compound, case, method, remark, result
GaAs (F-43m) with Ge on 1.56% of the As sites (3.4×10²⁰ cm⁻³), "periodic array of neutral dopants, at the undoped r2SCAN lattice, no spin-orbit coupling", r²SCAN, not checked against measurements, Fermi level position below the valence band maximum of the undoped host at the same hole concentration with a jellium background 0.143 eV
Si3Ge (P-4m2) with B on 3.12% of the Ge sites (3.8×10²⁰ cm⁻³), "ordered alloy, periodic array of neutral dopants, at the undoped r2SCAN lattice, no spin-orbit coupling", HSE06 on r2SCAN geometries, not checked against measurements, Fermi level position below the valence band maximum of the undoped host at the same hole concentration with a jellium background 0.186 eV
InAs (space group F-43m) doped with 2.8×10²⁰ cm⁻³ Zn occupying 1.56% of the In sublattice, "periodic dopant array, charge state q = 0, cell fixed to the undoped r2SCAN+rVV10 lattice, no SOC", TASK on r2SCAN geometries, not checked against measurements, distance of the Fermi level below the top of the valence band when as many holes are added to the undoped host's rigid bands 0.119 eV; rigid-band density of states at the Fermi level of the undoped host at the same hole concentration 3.6e+21 per eV per cm³
SiGe (F-43m) with In on 3.7% of the Si sites (8.7×10²⁰ cm⁻³), "ordered alloy, periodic array of neutral dopants, at the undoped r2SCAN lattice, no spin-orbit coupling", TASK on r2SCAN geometries, not checked against measurements, Fermi level position below the valence band maximum of the undoped host at the same hole concentration with a jellium background 0.364 eV
"2H-WS2:P (P63/mmc, [P] = 7.7×10²⁰ cm⁻³, 2.08% of S sites)", "bulk layered compound, periodic impurities in the neutral charge state, lattice vectors from r2SCAN+rVV10 before doping, SOC off", TASK on r2SCAN+rVV10 geometries, not checked against measurements, Fermi level position below the valence band maximum of the undoped host at the same hole concentration with a jellium background 0.440 eV
"2H-MoS2:V (P63/mmc, [V] = 7.7×10²⁰ cm⁻³, 4.17% of Mo sites)", "bulk layered compound, periodic impurities in the neutral charge state, lattice vectors from r2SCAN+rVV10 before doping, SOC off", HSE06 on r2SCAN+rVV10 geometries, not checked against measurements, Fermi level position below the valence band maximum of the undoped host at the same hole concentration with a jellium background 0.426 eV
"Tl-doped Si (Fd-3m, 3.12 at.% substitutional Tl, 1.5×10²¹ cm⁻³)", "neutral dopants on a regular lattice, r2SCAN cell of the dopant-free crystal, SOC off", r²SCAN, not checked against measurements, distance of the Fermi level below the top of the valence band when as many holes are added to the undoped host's rigid bands 0.396 eV; rigid-band density of states at the Fermi level of the undoped host at the same hole concentration 6.3e+21 per eV per cm³
"Al-doped 4H-SiC (P6₃mc, 1.3×10²¹ cm⁻³, 2.78% of Si sites substituted)", "r2SCAN cell dimensions of the dopant-free crystal, periodic neutral dopants, h site 4-fold coordinated by C, local point group 3m, spin-orbit effects excluded", HSE06 on r2SCAN geometries, "not checked against measurements; another form is close in energy, and other methods may prefer it", Fermi level position below the valence band maximum of the undoped host at the same hole concentration with a jellium background 0.228 eV
"hexagonal WS2 (2H, P63/mmc) with 6.25% P occupancy of the S site (2.3×10²¹ P atoms/cm³)", "bulk layered compound, periodic impurities in the neutral charge state, lattice vectors from r2SCAN+rVV10 before doping, SOC off", LAK on r2SCAN+rVV10 geometries, not checked against measurements, Fermi level position below the valence band maximum of the undoped host at the same hole concentration with a jellium background 0.765 eV
"heavily gallium-doped SiGe (F-43m, 1.5×10²¹ dopant atoms/cm³ on 6.25% of the germanium sites)", "atomically ordered alloy, neutral dopants on a regular lattice, r2SCAN cell of the dopant-free crystal, SOC off", TASK on r2SCAN geometries, not checked against measurements, E_VBM − EF 0.476 eV; EC − EF 1.495 eV
Si (Fd-3m) with B on 3.12% of the Si sites (1.5×10²¹ cm⁻³), "periodic array of neutral dopants, at the undoped r2SCAN lattice, no spin-orbit coupling", HSE06 on r2SCAN geometries, not checked against measurements, Fermi level position below the valence band maximum of the undoped host at the same hole concentration with a jellium background 0.397 eV
"2H-MoS2:P (P63/mmc, [P] = 3.7×10²⁰ cm⁻³, 1% of S sites)", "bulk layered compound, periodic impurities in the neutral charge state, lattice vectors from r2SCAN+rVV10 before doping, SOC off", TASK on r2SCAN+rVV10 geometries, not checked against measurements, E_VBM − EF 0.226 eV; EC − EF 1.407 eV